First-principles data

## ordered AlW0.5Mo0.5 (space group C2/m)
PET-MAD-S 1.6 (machine-learned potential) results
volume: 15.2 Å³ per atom

## CoTiNi2Ge4 (space group Pm), +3% biaxial strain in the (100) plane
DFT (PBEsol) results
volume: 14.3 Å³ per atom

## Ni1 Pd1 Si2 (space group Pmm2)
DFT (PBEsol) results
volume: 12.7 Å³ per atom

## Co2 Fe2 Mn1 (space group Fmmm), biaxial ε_∥ = +1.5%, (001) plane
MEAM (force field) results
remark: doubtful: it relaxed to a cell whose proportions differ from the given one's by over 8%
volume: 11.7 Å³ per atom